First-principles data

[HSE06 ΔSCF on r2SCAN+rVV10 geometries] bare β-Si3N4(10-10), B atom (in BCl2; bonded to 2 Cl, and to N of the surface) of reacted BCl3 (split into BCl2 (on N) and Cl (on Si)), coverage 0.76 per nm² (remark: its lab check passed, but had no case like this; other products may be lower; less sure, as electrons probably drifted into a level that the hole pulls down): B 1s core ionization energy (relative to the vacuum level of the surface with no adsorbate, calibrated using one experimental peak) = 197.82 eV
[PBEsol ΔSCF on r2SCAN+rVV10 geometries] bare Al(111), B atom (in BCl2; bonded to 2 Cl, and to 2 Al of the surface) of the adsorbed product of the step BCl3 → BCl2* + Cl*, coverage 0.91 per nm² (remark: its lab check passed, but had no case like this; the product may have lower forms): B 1s core-level binding energy relative to E_F (calibrated against one experimental peak) = 189.94 eV